First-principles data

Formula & Space group & System & Method & Remark & Result \\
\hline
cobalt aluminum germanide (Co2Al2Ge) & P-3m1, no. 164 & neutral interstitial Co (Co_i), 30-atom simulation cell, with respect to the elemental phases & DFT (r2SCAN) & - & formation energy -0.82 eV \\
Zr2PtSi2Ge & - & thin film exposing the (100) face, thickness t ≈ 8 Å (ordered-cell indices), Ti substitution at the outermost Ge sites & HSE12 & - & net magnetic moment 0.23 μB per atom \\
AgAuSn2Sb2 & P-4m2 & - & hybrid DFT (HSE06) & - & bulk modulus 62 GPa \\
intermetallic Zr5Ga3 & P63/mcm, no. 193 & - & rMGGAC & - & density of states within about 0.4 eV of the Fermi level 0.757 states/eV per atom \\
gallium aluminum arsenide (Ga7AlAs8) & P3m1, no. 156 & Fe substitutional on Ga (Fe_Ga) (site 2 of 7), 1/21 substitution & DD-PBE0 & doubtful: the moment doesn't fit the electron count, so bands are partly filled on this k-mesh & calculated widest gap near the Fermi level 0.216 eV; calculated gap between filled and empty levels 0.000 eV; net spin moment of the cell 3.541 μB; largest spin moment on one atom 3.195 μB \\
lanthanum ruthenium iron phosphide (LaRuFeP2) & I-4m2, no. 119 & (100) surface plane, film thickness 7.8 Å & HISS & - & work function 4.20 eV \\
hafnium gallium tin nitride (Hf4GaSnN2) & P-6m2, no. 187 & neutral Hf on the Ga site (Hf_Ga), 32-atom host supercell & DFT (r2SCAN) & - & mean outward shift of the defect site's first shell of neighbours 0.040 Å; largest shift of a host atom 0.145 Å \\
Ti6Sn2O & P-3m1 & (0001) surface, 18.9 Å film & DFT (PBEsol) & - & work function 4.38 eV \\
Ga2Al5P4As3 & R3m & neutral Al-on-As antisite (site 1 of 3), 42-atom cell, from the pure elements & DFT (r2SCAN) & - & formation energy 3.85 eV \\
Y4S3O4 & Amm2, no. 38 & neutral vacancy on the Y sublattice (V_Y) (site 3 of 3), 33-atom host supercell & BEEF-vdW & - & net spin moment of the cell 0.946 μB; largest spin moment on one atom 0.138 μB \\
ScAuAl & P-62c & neutral Al-on-Sc antisite, 36-atom cell & DFT (PBEsol) & - & mean outward shift of the defect site's first shell of neighbours -0.043 Å; largest shift of a host atom 0.119 Å \\
Pb3O4 & P42/mbc & Lu substituting for Pb (3-fold site), 1 in 12 & DFT (PBEsol) & - & lattice constant c 6.778 Å; mean distance from the doped site to its 3 nearest neighbours 2.064 Å; change in volume per atom -1.488 % \\
intermetallic Nb3CoRh2 & C2/m, no. 12 & - & DFT (PBEsol) & - & calculated band gap 0.00 eV \\
hafnium vanadium oxide (HfVO4) & P2/c, no. 13 & (010) surface plane, film thickness 5.1 Å & r2SCAN+D3(BJ)-ATM & doubtful: it includes the strain energy of another functional's geometry & surface energy 0.96 J/m² \\
Sc3C & R-3m & (11-20) surface, 4.9 Å film & DFT (PBEsol) & - & work function 3.16 eV \\
scandium zinc gallium germanide (Sc3ZnGa3Ge2) & P-62m, no. 189 & (10-10) surface plane, film thickness 17.6 Å & r2SCAN+D3(BJ) & - & work function 3.43 eV \\